RbSrCl3 (#62) by r²SCAN+rVV10 => computed minimum direct band gap 6.04 eV
bracewellite (chromium oxyhydroxide) by HSE06 => computed minimum direct band gap 4.72 eV
AgAl3Te5 (P21) by r2SCAN => volume per atom 31.6 Å³ per atom
ThAsN (P4/nmm), no spin by r2SCAN => volume per atom 21.2 Å³ per atom
LiNi2ZnH6 (#123) by r2SCAN => magnetic moment 0.00 μB/atom
orthorhombic CaVO3 by r²SCAN+U => maximum local moment m_max 0.75 μB, saturation magnetic polarisation Js 0.00 T, energy advantage of parallel spin alignment over the best alternative arrangement -35 meV per magnetic atom
NdSn4Sb4 (P3m1) by PBEsol (remark: 4f moments left out) => magnetic moment 0.00 μB/atom
potassium hexafluoroantimonate (KSbF6) (#206) by G₀W₀@r²SCAN (with r²SCAN's spin-orbit coupling added) => computed lowest direct G₀W₀ quasiparticle gap including SOC 10.79 eV, computed G0W0+SOC direct–fundamental gap difference 0.08 eV
LiBa (#63) by PBE => magnetic moment 0.00 μB/atom
GdTaB3 (P21/m) by PBE => heat of formation -0.67 eV per atom
Tl4TiS4 (Cc) by PBE => magnetic moment 0.00 μB/atom
GdLuCu2Se4 (#11) by r²SCAN+rVV10 => volume per atom 22.8 Å³ per atom
Cs2CuMnF6 (#139), element: Cu by r²SCAN+U+V => mean r2SCAN linear-response U 6.22 eV, mean extended Hubbard parameter V for metal–ligand pairs (r2SCAN, linear response) 1.33 eV
CoAsS6 (#173) by PBE => heat of formation -0.14 eV per atom
NaAlSBr2 (#46) by r2SCAN => magnetic moment 0.00 μB/atom
AsTeI (P3m1) by HSE06 => computed minimum direct band gap 1.55 eV